Calculated properties

Ca2AlSbO6 [R-3], (11-23) face by r2SCAN -> VBM depth below vacuum 5.2 eV
Cs2CuAsSe4 [I-4] by an optimally tuned hybrid (PBE-based) -> tuned fraction of short-range exact exchange 29.5 %, spread Ω of the Wannier function used in the optimal tuning 4.45 Å²
aluminium phosphide (AlP) [P6_3cm] by r2SCAN -> calculated minimum direct band gap 2.02 eV [lab value: AlP (zincblende, F-43m): smallest direct gap = 3.62 eV (300 K, excitonic gap, photoluminescence)]
Li4CaGd4Mg3Si4O16F8 [P1] by r2SCAN -> shear modulus of elasticity 65 GPa, Young's modulus 164 GPa
ordered Ba0.8Sr0.2O [I4/m] by PBE0 -> calculated band gap 4.2 eV
Sc6Ta2C7 [C2/m] by r2SCAN -> compression modulus 176 GPa
PbMg4Zn14Sn3Te2O32 [C2] by HSE06 -> V/N 11 A^3/atom
Mo2SbAs3Te4 [P3m1] by HSE06 -> calculated minimum direct band gap 1.22 eV, calculated Eg (with SOC) 0.70 eV
RhGeTe [P2_1/c], (001) face by r2SCAN+rVV10 -> surface energy per unit area 1.1 J/m2
Cs2GeTeSe2 [C2/m] by the study of doping limits (r2SCAN+rVV10, against HSE06's band edges) -> n-type pinning energy below the CBM -0.29 eV
Gd2HfO5 [Pnma] by r2SCAN (remark: the magnetic order is undecided) -> site magnetic moment (max.) 6.88 μ_B, volume magnetization μ0M 0.00 T, energy advantage of parallel spin alignment over the best alternative arrangement -2 meV per magnetic atom
lutetium oxide fluoride (LuOF) [R-3m] by r2SCAN -> heat of formation -4.1 eV atom⁻¹
Ac6Zn4O13 [Cm] by r2SCAN+U -> heat of formation -2.9 eV atom⁻¹
Na2La14Ge7Te8 [C2/m] by r2SCAN -> Wulff shape elongation 1.12, Wulff shape flatness 1.08, dominant facet family's share of the equilibrium crystal shape (ECS) area 43 %, area-weighted mean surface energy from the Wulff construction 0.52 J/m2, formation energy of a 5 nm nanoparticle -1.186 eV atom⁻¹, sphericity (Wulff construction) 0.84
CaAu2Ge2 [I4/mmm], (101) face by r2SCAN -> electron work function 3.5 eV
Ag48In15P [P-6m2] by r2SCAN -> D_calc 9.85 g/cm³, signed distance to the hull of all other phases (positive above) 24 meV per atom, crystal binding energy relative to isolated atoms 2.80 eV atom⁻¹, DOS(EF) 0.29 per eV per atom